Relaxed structures from a DFT study of interstitial N near the interface of SiO2 on Si3N4

They can include metastable forms and reference structures, such as a clean host or a free molecule. Learned potentials proposed many of the starting structures, and made any amorphous part.

A periodic cell (H11N82O75Si97, charge +2, net moment 1 μB), relaxed in r2SCAN:
265
Lattice="11.3 0 0 0 11.3 0 0.0291 0.0511 25.4063" pbc="T T T"
O 6.302 10.119 0.12
Si 6.874 8.599 0.218
N 1.811 6.463 0.329
Si 3.235 9.72 0.306
O 10.514 10.572 0.324
O 8.991 5.9 0.372
N 10.738 7.85 0.432
Si 9.647 2.229 0.669
O 4.992 5.9 0.781
N 4.197 8.344 0.795
O 11.103 2.922 0.904
N 1.69 9.264 0.865
Si 1.176 1.998 1.04
Si 6.125 4.779 1.078
N 3.792 11.135 1.094
N 8.319 3.078 1.273
Si 3.487 3.815 1.322
Si 5.526 10.893 1.275
Si 10.023 6.602 1.398
N 6.282 1.02 1.617
O 2.565 2.528 1.684
N 5.095 3.494 1.725
N 9.28 0.855 1.826
N 6.634 7.943 1.806
Si 1.54 6.121 1.947
Si 10.636 11.114 1.882
N 11.218 5.493 1.985
Si 7.791 1.577 2.066
N 0.691 0.873 2.21
N 2.736 4.961 2.333
N 7.117 5.264 2.423
Si 5.038 8.392 2.351
Si 1.319 9.185 2.563
Si 5.534 2.14 2.724
Si 8.049 3.875 2.775
N 5.219 10.028 2.795
Si 7.406 6.909 2.92
N 9.16 7.094 2.888
H 10.286 9.042 2.935
N 10.998 9.761 2.859
Si 3.776 11.003 2.889
N 1.487 7.533 3.055
N 7.096 2.534 3.406
Si 10.991 4.612 3.438
H 3.657 6.82 3.418
N 2.395 10.171 3.514
N 4.328 1.249 3.647
N 0.888 3.428 3.736
N 9.497 3.849 3.721
N 4.405 7.453 3.657
Si 0.721 1.7 3.812
Si 2.394 4.24 3.842
H 9.723 1.831 4.028
N 10.475 1.303 4.44
Si 9.677 6.728 4.519
N 11.172 5.993 4.633
N 6.834 7.339 4.56
N 2.419 5.663 4.735
Si 1.351 6.917 4.697
N 1.964 1.147 4.898
N 3.442 3.522 4.993
Si 3.531 1.86 5.103
N 8.482 5.55 5.146
Si 5.241 7.179 5.122
Si 1.889 10.724 5.082
H 7.423 2.44 5.199
Si 9.046 3.991 5.431
N 0.325 10.434 5.674
Si 10.284 0.339 5.772
N 9.265 7.802 5.817
Si 7.801 6.847 5.907
N 8.066 2.702 5.961
Si 3.308 4.98 5.958
N 4.87 5.657 6.013
N 1.844 7.71 6.187
N 3.057 10.162 6.248
H 10.9 4.942 6.326
N 8.914 10.719 6.258
N 5.058 8.269 6.505
H 5.53 10.68 6.467
N 10.205 4.264 6.627
N 4.156 1.553 6.712
Si 3.347 8.534 6.752
Si 9.29 9.113 6.852
Si 4.252 11.15 6.992
N 10.734 0.882 7.315
N 2.281 5.185 7.386
Si 5.805 5.273 7.412
N 7.011 6.562 7.378
Si 0.364 10.671 7.374
Si 7.465 2.501 7.548
N 6.062 3.55 7.655
Si 1.813 6.815 7.718
N 7.697 9.184 7.722
Si 7.984 10.919 7.734
Si 6.337 8.149 7.782
N 6.797 0.888 7.926
N 10.742 9.312 7.921
Si 4.664 2.574 8.103
N 1.629 0.247 8.173
Si 10.242 3.817 8.24
N 0.578 3.186 8.3
N 3.15 7.726 8.3
Si 0.519 1.521 8.421
N 8.915 2.743 8.527
Si 1.954 4.088 8.649
N 4.2 10.872 8.727
N 4.904 5.544 8.828
N 3.268 3.122 8.934
N 0.576 6.973 8.942
Si 5.659 0.408 9.23
N 8.889 11.193 9.184
Si 0.182 8.622 9.27
Si 4.297 7.027 9.361
N 5.626 8.143 9.383
Si 2.58 10.992 9.465
Si 9.393 1.497 9.611
N 10.192 4.901 9.572
H 5.279 4.999 9.595
N 5.104 1.889 9.745
N 1.607 9.593 9.868
N 11.079 1.314 10.004
H 9.358 4.827 10.136
N 1.688 4.849 10.195
Si 0.223 5.763 10.194
N 6.474 10.669 10.275
Si 3.583 2.336 10.465
N 2.415 1.026 10.739
Si 5.811 9.177 10.704
Si 8.054 11.178 10.657
N 10.785 8.711 10.858
N 8.416 1.57 11.013
N 3.831 6.559 10.976
H 8.707 7.029 11.073
Si 0.622 0.901 11.413
Si 2.919 5.075 11.353
Si 1.027 9.276 11.433
N 4.265 9.366 11.543
N 3.727 3.569 11.773
N 11.118 6.267 11.839
Si 9.906 7.537 11.754
Si 3.571 7.846 12.044
O 6.814 8.747 11.967
N 8.61 10.719 12.241
N 1.902 8.073 12.326
N 0.918 10.696 12.323
Si 9.009 1.135 12.533
N 10.709 1.548 12.658
O 2.252 5.506 12.792
Si 1.103 6.648 12.919
Si 7.3 9.96 12.983
Si 4.46 10.315 12.972
N 5.95 11.098 13.048
N 9.561 8.17 13.324
Si 4.435 3.642 13.396
O 5.38 5.014 13.398
H 10.044 9.06 13.43
N 4.578 7.617 13.542
O 3.242 11.155 13.604
O 7.951 1.552 13.736
O 5.412 2.389 13.698
Si 1.672 10.711 13.852
Si 6.39 1.159 14.012
Si 5.798 6.425 14
O 7.375 6.789 14.058
N 4.646 8.907 14.078
Si 0.042 1.805 14.198
O 1.131 2.995 14.212
O 0.816 6.895 14.512
Si 8.407 8.005 14.564
N 7.505 9.483 14.645
O 0.837 0.469 14.71
O 3.484 3.777 14.727
O 1.718 9.355 14.713
O 10.189 2.11 15.264
N 4.942 9.096 15.42
O 6.216 0.471 15.507
Si 2.126 3.267 15.475
Si 1.505 7.974 15.508
O 5.494 6.479 15.657
Si 6.344 10.161 15.773
O 2.951 7.37 16.032
O 9.087 7.848 16.015
O 2.376 1.86 16.276
Si 4.462 7.708 16.333
O 1.365 4.328 16.478
Si 10.174 1.954 16.867
O 10.381 5.805 16.876
O 0.729 8.285 16.874
O 8.706 1.425 17.234
Si 6.204 6.154 17.229
O 5.82 4.624 17.275
Si 9.299 6.907 17.32
Si 1.669 0.887 17.412
O 0.068 1 17.359
O 6.314 9.926 17.374
O 1.953 10.564 17.449
Si 0.071 4.648 17.453
O 7.744 6.367 17.508
O 10.402 3.372 17.573
O 5.168 7.337 17.754
Si 1.168 9.284 18.107
O 4.744 2.647 18.363
Si 5.885 3.746 18.648
Si 8.032 1.674 18.678
O 9.733 7.58 18.718
O 11.076 9.793 18.748
O 4.392 0.041 18.792
O 2.293 1.51 18.767
O 7.368 3.144 18.81
Si 5.877 10.704 18.763
O 6.832 0.662 18.875
O 0.521 5.074 18.921
Si 3.858 1.539 19.16
O 2.056 8.402 19.158
Si 10.015 8.921 19.615
O 9.155 1.366 19.77
O 5.687 4.871 19.789
O 8.582 9.608 19.848
O 6.057 9.778 20.069
O 3.777 6.596 20.189
Si 0.742 4.968 20.525
Si 2.458 7.498 20.481
O 3.963 2.058 20.675
O 1.902 3.847 20.703
O 1.277 6.46 20.921
Si 4.862 5.663 20.957
Si 7.416 9.831 20.973
O 10.7 8.793 21.078
Si 9.007 0.972 21.339
O 10.675 4.532 21.322
Si 3.192 3.237 21.477
O 7.695 11.319 21.597
O 10.281 0.08 21.727
O 2.864 8.498 21.69
O 4.165 4.487 21.822
O 5.849 6.546 21.858
O 8.965 2.424 22.048
O 7.366 8.68 22.091
Si 10.897 9.975 22.209
O 1.163 10.314 22.438
Si 10.075 3.534 22.495
O 2.722 2.493 22.803
Si 6.836 7.345 22.869
O 0.026 2.643 22.978
Si 2.222 9.22 22.98
O 8.09 6.394 23.256
O 10.155 9.413 23.514
Si 1.445 2.924 23.666
O 1.465 4.611 23.709
O 9.386 4.29 23.753
O 1.307 8.141 23.78
O 3.69 6.51 23.972
O 3.275 9.817 24.061
N 6.119 7.739 24.373
Si 8.342 5.315 24.453
Si 2.543 5.489 24.565
H 9.544 1.773 24.712
O 1.552 1.863 24.89
O 6.922 4.727 25.019
Si 4.705 7.138 25.115
Si 9.968 9.247 25.103
O 3.343 4.215 25.179
O 8.449 8.857 25.346
Si 1.09 7.984 25.372

A periodic cell (H11N82O75Si97, charge +3), relaxed in r2SCAN:
265
Lattice="11.3 0 0 0 11.3 0 0.0291 0.0511 25.4063" pbc="T T T"
O 6.305 10.117 0.122
Si 6.888 8.604 0.233
N 1.817 6.454 0.327
Si 3.221 9.706 0.274
O 10.528 10.573 0.31
O 8.976 5.9 0.395
N 10.737 7.85 0.434
Si 9.656 2.236 0.651
O 4.989 5.924 0.814
N 4.194 8.347 0.806
O 11.092 2.945 0.944
N 1.687 9.249 0.857
Si 1.162 2.01 1.054
Si 6.11 4.788 1.072
N 3.782 11.124 1.079
N 8.31 3.066 1.24
Si 3.482 3.815 1.318
Si 5.516 10.9 1.25
Si 10.025 6.604 1.396
N 6.263 1.025 1.598
O 2.56 2.529 1.693
N 5.09 3.501 1.73
N 9.28 0.854 1.833
N 6.639 7.961 1.847
Si 1.553 6.127 1.943
Si 10.639 11.108 1.86
Si 7.781 1.57 2.03
N 11.225 5.512 1.994
N 0.675 0.882 2.226
N 2.736 4.959 2.336
N 7.11 5.257 2.427
Si 5.029 8.392 2.359
Si 1.318 9.181 2.553
Si 5.53 2.146 2.713
Si 8.044 3.863 2.733
N 5.195 10.042 2.775
Si 7.413 6.89 2.923
N 9.159 7.072 2.927
H 10.284 9.04 2.914
N 10.996 9.761 2.851
Si 3.756 11.025 2.875
N 1.506 7.538 3.062
N 7.101 2.525 3.381
Si 10.993 4.627 3.432
H 3.677 6.833 3.461
N 2.389 10.181 3.499
N 4.318 1.256 3.635
N 9.478 3.889 3.692
N 4.435 7.46 3.696
H 9.692 1.534 3.84
Si 0.707 1.709 3.822
N 0.881 3.44 3.754
Si 2.396 4.244 3.843
N 10.457 1.337 4.468
Si 9.698 6.742 4.556
N 6.868 7.224 4.614
N 2.441 5.672 4.735
N 11.189 6.003 4.65
Si 1.373 6.927 4.703
N 1.954 1.147 4.904
N 3.438 3.519 5.001
Si 3.528 1.856 5.1
Si 1.895 10.719 5.075
H 7.382 2.41 5.172
Si 5.25 7.137 5.165
N 8.556 5.526 5.294
Si 9.046 3.895 5.382
N 0.333 10.406 5.663
Si 10.286 0.312 5.762
N 8.024 2.668 5.936
N 9.27 7.798 5.864
Si 3.302 4.972 5.968
Si 7.827 6.836 6.006
N 4.865 5.649 6.064
H 10.941 4.876 6.233
N 1.865 7.714 6.198
N 3.088 10.152 6.222
N 8.916 10.699 6.267
H 5.561 10.646 6.437
N 5.077 8.239 6.549
N 10.243 4.205 6.559
N 4.185 1.533 6.686
Si 3.353 8.537 6.773
Si 9.305 9.113 6.903
Si 4.29 11.134 6.973
N 10.756 0.873 7.287
N 2.266 5.188 7.372
Si 0.382 10.656 7.359
Si 7.446 2.488 7.537
Si 5.788 5.268 7.486
N 7.006 6.553 7.455
N 6.053 3.547 7.667
Si 1.82 6.82 7.727
N 7.697 9.173 7.749
Si 7.973 10.911 7.74
N 6.791 0.877 7.928
Si 6.343 8.141 7.887
N 10.76 9.325 7.944
N 1.653 0.227 8.137
Si 4.652 2.556 8.092
Si 10.221 3.82 8.214
N 0.552 3.193 8.255
N 3.176 7.709 8.317
Si 0.547 1.506 8.389
N 8.924 2.728 8.461
Si 1.945 4.1 8.638
N 4.223 10.846 8.704
N 3.229 3.092 8.88
N 4.885 5.553 8.894
N 0.574 6.993 8.919
Si 5.656 0.394 9.248
N 8.892 11.184 9.171
Si 0.227 8.643 9.292
Si 2.605 10.983 9.437
Si 9.431 1.484 9.549
N 10.162 4.933 9.5
Si 4.285 7.034 9.476
N 5.616 8.16 9.486
N 5.078 1.881 9.717
H 5.238 4.988 9.661
N 1.692 9.564 9.861
N 11.12 1.297 9.956
H 9.307 4.907 10.04
N 1.652 4.862 10.159
Si 0.191 5.788 10.163
N 6.477 10.68 10.306
Si 3.552 2.326 10.432
N 2.426 0.998 10.687
Si 8.066 11.228 10.667
Si 5.874 9.17 10.845
N 8.466 1.629 10.933
N 10.87 8.748 10.873
H 8.718 7.156 10.98
N 3.816 6.54 11.068
Si 0.676 0.874 11.391
Si 2.858 5.061 11.367
Si 1.148 9.233 11.46
N 3.62 3.526 11.709
Si 9.894 7.616 11.73
N 11.068 6.3 11.777
N 4.457 9.216 11.915
O 7.022 8.817 11.968
N 8.711 10.836 12.233
N 1.001 10.678 12.304
Si 3.694 7.69 12.354
N 1.969 8.016 12.38
Si 9.112 1.255 12.451
N 10.821 1.588 12.595
O 2.123 5.437 12.784
O 5.496 4.878 12.917
Si 1.034 6.636 12.895
Si 7.447 10.033 13.003
N 6.108 11.185 13.046
Si 4.648 10.349 13.222
Si 4.47 3.629 13.259
N 9.522 8.255 13.284
H 10.143 9.032 13.496
O 8.059 1.818 13.565
O 5.394 2.354 13.557
O 3.294 11.131 13.607
N 4.551 7.146 13.846
Si 6.552 1.324 13.906
Si 5.964 6.05 13.934
O 7.364 6.899 13.895
Si 1.727 10.681 13.851
Si 0.104 1.791 14.179
O 1.174 2.988 14.224
O 0.557 6.954 14.419
Si 8.378 8.019 14.537
O 3.547 3.8 14.62
O 0.885 0.448 14.682
O 1.75 9.311 14.703
N 7.537 9.559 14.672
N 4.978 9.904 15.026
O 10.192 2.009 15.198
O 6.25 5.163 15.268
Si 2.22 3.27 15.445
O 6.595 0.82 15.468
Si 4.148 7.52 15.472
Si 1.339 7.926 15.468
Si 6.555 10.528 15.75
O 2.677 7.091 15.886
N 4.371 9.222 15.858
O 9.091 7.828 15.959
O 2.467 1.85 16.239
O 1.453 4.313 16.463
O 5.388 7.173 16.453
Si 6.338 5.859 16.729
Si 10.196 1.947 16.815
O 10.511 5.862 16.819
O 0.664 8.345 16.849
Si 9.297 6.84 17.24
O 0.124 1.049 17.323
O 8.753 1.407 17.254
O 7.814 6.146 17.312
O 6.42 10.156 17.297
Si 1.723 0.91 17.396
O 10.399 3.412 17.417
Si 0.127 4.647 17.39
O 1.964 10.581 17.465
O 5.527 4.937 17.706
Si 1.183 9.285 18.098
O 4.792 2.679 18.414
O 2.318 1.561 18.749
Si 8.043 1.764 18.662
O 7.392 3.247 18.664
O 9.66 7.558 18.652
Si 5.904 10.802 18.729
O 4.405 0.093 18.778
Si 5.879 3.816 18.792
O 11.091 9.764 18.771
O 6.837 0.77 18.948
O 0.503 4.996 18.902
O 2.067 8.357 19.123
Si 3.876 1.586 19.172
Si 9.992 8.874 19.569
O 9.148 1.471 19.786
O 8.583 9.607 19.817
O 6.069 9.8 19.986
O 5.759 4.607 20.186
O 3.84 6.54 20.164
Si 2.495 7.436 20.424
Si 0.719 4.923 20.5
O 3.95 2.08 20.704
O 1.832 3.768 20.724
O 1.308 6.403 20.873
Si 7.404 9.832 20.92
Si 4.834 5.601 21.065
O 10.64 8.735 21.061
Si 8.993 0.974 21.322
O 10.648 4.524 21.327
Si 3.138 3.221 21.51
O 7.69 11.307 21.573
O 10.265 0.057 21.691
O 2.869 8.428 21.666
O 3.978 4.541 21.954
O 5.78 6.534 21.97
O 8.939 2.397 22.101
O 7.314 8.684 22.056
Si 10.866 9.939 22.155
O 1.141 10.252 22.39
Si 10.044 3.528 22.493
O 2.678 2.439 22.826
Si 6.822 7.364 22.87
Si 2.208 9.169 22.929
O 11.284 2.637 23.01
O 8.094 6.436 23.278
O 10.143 9.405 23.5
Si 1.41 2.901 23.672
O 1.446 4.586 23.75
O 9.367 4.296 23.764
O 1.294 8.107 23.766
O 3.69 6.52 23.989
O 3.251 9.777 24.038
Si 8.334 5.333 24.448
N 6.133 7.746 24.405
Si 2.548 5.474 24.552
H 9.584 1.751 24.707
O 1.513 1.848 24.913
O 6.91 4.749 25.026
Si 4.708 7.14 25.118
Si 9.974 9.248 25.082
O 3.37 4.219 25.18
Si 1.086 7.962 25.352
O 8.463 8.877 25.403

A periodic cell (H11N82O75Si97, charge +3), relaxed in r2SCAN:
265
Lattice="11.3 0 0 0 11.3 0 0.0291 0.0511 25.4063" pbc="T T T"
O 6.31 10.119 0.126
Si 6.909 8.612 0.237
N 1.823 6.449 0.317
Si 3.235 9.708 0.278
O 10.559 10.581 0.302
O 8.963 5.929 0.408
N 10.747 7.856 0.421
Si 9.664 2.233 0.635
O 5.007 5.926 0.818
N 4.205 8.347 0.808
O 11.108 2.931 0.915
N 1.701 9.244 0.858
Si 1.182 2.006 1.04
Si 6.125 4.786 1.072
N 3.79 11.124 1.087
N 8.325 3.066 1.24
Si 3.495 3.813 1.318
Si 5.524 10.901 1.256
Si 10.033 6.617 1.395
N 6.273 1.024 1.601
O 2.571 2.53 1.697
N 5.103 3.501 1.733
N 9.289 0.85 1.819
N 6.654 7.967 1.848
Si 1.556 6.121 1.933
Si 10.652 11.111 1.854
Si 7.793 1.569 2.028
N 11.226 5.511 1.987
N 0.688 0.882 2.217
N 2.742 4.958 2.331
N 7.121 5.255 2.429
Si 5.041 8.392 2.359
Si 1.326 9.177 2.55
Si 5.539 2.144 2.716
Si 8.054 3.861 2.733
N 11.005 9.761 2.845
N 5.204 10.04 2.78
Si 7.423 6.889 2.922
N 9.168 7.078 2.929
H 10.289 9.046 2.917
Si 3.763 11.022 2.881
N 1.507 7.532 3.055
N 7.112 2.523 3.381
Si 10.996 4.626 3.429
H 3.688 6.821 3.441
N 2.394 10.175 3.501
N 4.325 1.253 3.638
N 0.882 3.437 3.746
N 9.485 3.882 3.695
N 4.438 7.453 3.686
H 9.691 1.563 3.85
Si 0.71 1.705 3.813
Si 2.398 4.239 3.836
N 10.459 1.326 4.457
N 11.19 5.995 4.649
Si 9.702 6.739 4.556
N 6.869 7.219 4.609
N 2.442 5.666 4.727
Si 1.373 6.92 4.695
N 1.953 1.142 4.898
N 3.435 3.513 4.997
Si 3.527 1.85 5.099
Si 1.889 10.715 5.074
H 7.389 2.4 5.169
Si 5.249 7.129 5.156
N 8.557 5.521 5.288
Si 9.044 3.89 5.383
N 0.324 10.405 5.659
Si 10.274 0.306 5.755
N 8.026 2.66 5.937
N 9.27 7.792 5.863
Si 3.298 4.965 5.963
N 4.864 5.639 6.05
Si 7.826 6.83 5.999
N 1.854 7.709 6.188
N 3.073 10.147 6.226
H 10.931 4.874 6.252
N 8.905 10.693 6.268
N 5.07 8.23 6.537
H 5.543 10.635 6.454
N 10.228 4.207 6.573
N 4.172 1.526 6.688
Si 3.345 8.528 6.762
Si 9.297 9.106 6.902
Si 4.27 11.128 6.982
N 10.735 0.866 7.282
N 2.255 5.18 7.365
N 7.003 6.542 7.445
Si 0.367 10.651 7.357
Si 7.432 2.475 7.535
Si 5.787 5.254 7.468
N 6.041 3.533 7.655
Si 1.808 6.812 7.718
N 7.691 9.162 7.748
Si 7.963 10.9 7.746
N 6.777 0.864 7.932
Si 6.337 8.128 7.877
N 10.751 9.317 7.941
N 1.626 0.226 8.145
Si 4.637 2.55 8.091
Si 10.199 3.816 8.229
N 0.53 3.187 8.252
N 3.164 7.703 8.303
Si 0.514 1.501 8.392
N 8.9 2.723 8.472
Si 1.928 4.09 8.63
N 4.199 10.843 8.711
N 3.213 3.085 8.876
N 4.879 5.538 8.868
N 0.566 6.979 8.918
N 8.866 11.171 9.189
Si 5.634 0.386 9.253
Si 0.216 8.63 9.29
Si 4.276 7.019 9.443
Si 2.578 10.98 9.445
N 10.145 4.928 9.515
N 5.609 8.145 9.471
Si 9.386 1.481 9.57
H 5.226 4.977 9.64
N 5.06 1.875 9.717
N 1.671 9.556 9.864
N 11.077 1.308 9.956
H 9.291 4.908 10.056
N 1.632 4.837 10.156
Si 0.183 5.777 10.172
N 6.44 10.675 10.328
Si 3.53 2.317 10.429
N 2.389 1.001 10.688
Si 8.03 11.206 10.686
Si 5.839 9.157 10.836
N 8.417 1.608 10.949
N 10.85 8.725 10.865
N 3.791 6.512 11.02
H 8.708 7.126 11.004
Si 0.615 0.891 11.393
Si 2.847 5.04 11.353
Si 1.118 9.235 11.46
N 3.612 3.513 11.708
Si 9.891 7.596 11.74
N 11.074 6.288 11.794
N 4.381 9.212 11.829
O 6.947 8.788 12
Si 3.68 7.665 12.284
N 0.901 10.691 12.281
N 8.619 10.82 12.269
N 1.964 8.024 12.389
Si 9.037 1.24 12.479
N 10.744 1.619 12.601
O 2.137 5.442 12.772
O 5.57 4.774 12.921
Si 1.043 6.632 12.913
Si 7.367 9.992 13.056
Si 4.499 10.319 13.159
N 5.997 11.092 13.169
Si 4.46 3.594 13.263
N 9.54 8.252 13.285
H 10.114 9.073 13.456
O 3.19 11.177 13.544
O 7.964 1.779 13.584
O 5.306 2.274 13.602
N 4.614 7.067 13.722
Si 1.623 10.742 13.824
Si 6.018 5.985 13.903
O 7.419 6.847 13.91
Si 6.473 1.262 13.976
Si 0.037 1.871 14.177
O 1.111 3.067 14.226
O 0.633 6.917 14.463
O 3.519 3.819 14.601
Si 8.41 8.006 14.55
O 0.83 0.534 14.657
O 1.543 9.39 14.675
N 7.545 9.526 14.717
N 4.424 9.378 14.751
O 10.146 2.074 15.227
O 6.208 5.178 15.3
Si 4.261 7.668 15.281
Si 2.191 3.304 15.433
O 6.59 0.785 15.534
Si 1.352 7.99 15.462
O 2.814 7.379 15.842
N 5.025 9.778 15.771
Si 6.646 10.498 15.885
O 9.165 7.838 15.953
O 2.44 1.87 16.201
O 5.448 7.329 16.326
O 1.464 4.353 16.476
Si 6.308 5.975 16.711
Si 10.198 1.961 16.845
O 10.483 5.843 16.85
O 0.696 8.305 16.88
O 0.126 1.032 17.305
O 8.754 1.444 17.31
O 7.791 6.233 17.292
Si 9.302 6.866 17.252
Si 1.729 0.912 17.367
Si 0.141 4.666 17.42
O 1.978 10.579 17.442
O 10.454 3.4 17.487
O 6.763 10.262 17.471
O 5.491 5.119 17.75
Si 1.201 9.288 18.1
O 4.799 2.782 18.347
O 7.403 3.366 18.59
O 4.504 0.158 18.675
O 2.366 1.563 18.701
Si 8.059 1.885 18.705
O 9.66 7.586 18.664
Si 5.881 3.922 18.751
O 11.106 9.78 18.759
Si 6.022 10.906 18.798
O 0.527 5.051 18.921
O 6.84 0.94 19.107
Si 3.932 1.637 19.097
O 2.085 8.385 19.146
Si 10.009 8.902 19.575
O 9.173 1.599 19.829
O 8.607 9.641 19.858
O 6.097 9.913 20.07
O 5.783 4.633 20.188
O 3.861 6.563 20.172
Si 2.52 7.459 20.438
Si 0.751 4.949 20.517
O 3.992 2.112 20.639
O 1.859 3.783 20.71
O 1.342 6.424 20.904
Si 7.447 9.877 20.979
Si 4.854 5.62 21.069
O 10.68 8.768 21.058
Si 9.039 1.029 21.345
O 10.686 4.547 21.353
Si 3.173 3.227 21.477
O 7.761 11.342 21.635
O 10.322 0.103 21.663
O 2.902 8.451 21.677
O 4.002 4.548 21.947
O 5.797 6.556 21.976
O 7.343 8.708 22.09
Si 10.898 9.978 22.147
O 8.97 2.429 22.161
O 1.173 10.28 22.401
Si 10.087 3.555 22.524
O 2.714 2.427 22.786
Si 6.843 7.375 22.878
Si 2.232 9.188 22.934
O 11.321 2.643 23.021
O 8.11 6.436 23.278
O 10.159 9.444 23.487
Si 1.462 2.896 23.654
O 1.492 4.582 23.726
O 9.421 4.327 23.8
O 1.313 8.123 23.763
O 3.714 6.525 23.991
O 3.274 9.789 24.046
N 6.156 7.747 24.416
Si 8.35 5.344 24.456
Si 2.573 5.475 24.545
H 9.573 1.752 24.692
O 1.571 1.853 24.904
O 6.927 4.746 25.025
Si 4.729 7.142 25.122
Si 9.994 9.264 25.068
O 3.394 4.221 25.18
Si 1.099 7.962 25.345
O 8.481 8.905 25.399
